Simulation summary

At the r2SCAN+rVV10 level, the reaction Hf(OiPr)4 → Hf(OiPr)3* + OiPr* (Hf(OiPr)4 = tetraisopropoxohafnium) at a full inhibitor layer of aniline (bound by aniline → C6H6N* + ½ H2; 2.0 per nm²), less one molecule per cell, on W (110), bare (1.48 nm² supercell) (remark: an unconfirmed saddle) shows a Bader charge of the reacting Hf atom at the transition state of 2.24 e and a Bader charge of the reacting O atom at the transition state of -1.16 e.
At the r2SCAN+rVV10 level, the reaction Zr-O-H* + HfCl4 → Zr-O-HfCl3* + HCl (next cycle's ligand exchange; following O-H* + ZrCl4 → O-ZrCl3* + HCl and then O-ZrCl3* + H2O → O-ZrCl2(OH)* + HCl and then O-ZrCl2(OH)* + H2O → O-ZrCl(OH)2* + HCl and then O-ZrCl(OH)2* + H2O → O-Zr(OH)3* + HCl; the grafted Zr is bonded to one O and one OH of the surface) on hydroxylated α-cristobalite SiO2(101) with 4.9 single silanols per nm² (1.63 nm² surface cell) shows a Bader charge of the reacting Hf atom at the transition state of 2.55 e and a Bader charge of the reacting Cl atom at the transition state of -0.38 e.
At the r2SCAN+rVV10 level, the reaction BuSH → SBu* + H* (by S-H scission; BuSH = butanethiol) on aminated monoclinic HfO2(001), with 3.8 bridging NH2 and 3.8 bridging OH per nm² (1.06 nm² cell) (remark: the slab has a lower form) shows a Bader charge of the reacting Hf atom at the transition state of 2.65 e, a Bader charge of the reacting O atom at the transition state of -1.30 e, a Bader charge of the reacting S atom at the transition state of -0.51 e and a Bader charge of the reacting H atom at the transition state of 0.43 e.
According to r2SCAN+rVV10, the reaction HfCl4 → HfCl3* + Cl* at a full inhibitor layer of butanethiol (bound by BuSH → C4H9S* + ½ H2; 5.7 per nm²), less one molecule per cell, on bare Ru(0001) (1.57 nm² cell) has a Bader charge of the reacting Hf atom at the transition state of 2.17 e and a Bader charge of the reacting Cl atom at the transition state of -0.53 e.
According to r2SCAN+rVV10, the ligand transfer F* + AlCl(CH3)2 → Cl* + AlF(CH3)2, which hands Cl to a top Hf atom (originally bonded to 6 F) on (100)-oriented HfF4 surface (1.52 nm² surface cell) has a Bader charge of the reacting Hf atom at the transition state of 2.88 e, a Bader charge of the reacting F atom at the transition state of -0.85 e, a Bader charge of the reacting Al atom at the transition state of 2.41 e and a Bader charge of the reacting Cl atom at the transition state of -0.66 e.
According to r2SCAN+rVV10, the reaction Hf(NMe2)4 → Hf(NMe2)3* + NMe2* (Hf(NMe2)4 = tetrakis(dimethylamido)hafnium) at a full inhibitor layer of acetylacetone (enol) (bound by Hacac → C5H7O2* + ½ H2; 2.7 per nm²), less one molecule per cell, on Cu (111), bare (1.48 nm² supercell) (remark: the inhibitors move aside, over an unknown barrier) has a Bader charge of the reacting Hf atom at the transition state of 2.28 e and a Bader charge of the reacting N atom at the transition state of -1.14 e.
According to r2SCAN+rVV10, the reaction HfCp(NMe2)3 → Hf(NMe2)3* + C5H5* (HfCp(NMe2)3 = (cyclopentadienyl)tris(dimethylamido)hafnium) on Mo (110), bare (1.12 nm² supercell) (remark: crowded by its periodic images; the saddle covers only part of the step) has a Bader charge of the reacting Hf atom at the transition state of 2.19 e.
According to r2SCAN+rVV10, the reaction N-Hf(NMe2)3* + NH3 → N-Hf(NH2)(NMe2)2* + HNMe2 (co-reactant's ligand exchange; following N-H* + Hf(NMe2)4 → N-Hf(NMe2)3* + HNMe2; the grafted Hf is bonded to one NH and one NH2 of the surface) on (0001) surface of β-Si3N4 covered by 6.0 NH2 and 6.0 NH per nm² (1.50 nm² surface cell) has a Bader charge of the reacting Hf atom at the transition state of 2.49 e and a Bader charge of the reacting H atom at the transition state of 0.48 e.
According to r2SCAN+rVV10, the reaction HfCl4 → HfCl3* + Cl* at a full inhibitor layer of butanal (bound by butanal → C4H7O* + ½ H2; 5.6 per nm²) on bare TiN(100) (1.78 nm² cell) (remark: an unconfirmed saddle; other bonds change too) has a Bader charge of the reacting Hf atom at the transition state of 2.53 e and a Bader charge of the reacting Cl atom at the transition state of -0.67 e.